First-principles data

Within anisotropic Eliashberg theory in r²SCAN, NbGa3 (space group I4/mmm) is found to have a Tc within anisotropic Migdal-Eliashberg theory at the r2SCAN level of 0.0 K.
Within r2SCAN meta-GGA, BiF (space group P-3m1) is found to have a formation enthalpy of -1.6 eV per atom.